Simulation summary

crystal, symmetry, theory, result
CuC4NH3I, P-1, HSE06, calculated energy band gap of an isolated layer 1.70 eV
rhombohedral Ge6 Se8 Sn1, No. 148, HSE06, calculated energy band gap of an isolated layer 1.24 eV
monoclinic Sb1 Sc1 Se3, No. 11, HSE06, calculated energy band gap of an isolated layer 1.29 eV
monoclinic Cl7 F1 Mn3, No. 8, r²SCAN+U+rVV10, calculated energy band gap of an isolated layer 0.15 eV; calculated single-layer minimum direct Eg (same spin channel) 0.34 eV
trigonal O6 Se2 Zr1, No. 164, HSE06, calculated energy band gap of an isolated layer 5.65 eV
Sb3SI4Cl3, P3m1, HSE06, calculated energy band gap of an isolated layer 2.36 eV
C4H5EuN2O7S, P21/c, r²SCAN+rVV10, calculated energy band gap of an isolated layer 0.59 eV; calculated single-layer minimum direct Eg (same spin channel) 0.59 eV
rhombohedral Sb2 Si1 Te4, No. 166, HSE06, calculated energy band gap of an isolated layer 0.84 eV